First-principles data

When the vapor-phase ligand metathesis of Ta(CH3)3Cl2 with AlCl3 giving Ta(CH3)2Cl3 and Al(CH3)Cl2 is calculated with r²SCAN-D4//ωB97X-D3(BJ) (remark: not checked against measurements), the enthalpy change of the reaction at 298 K is -17.9 kJ mol⁻¹.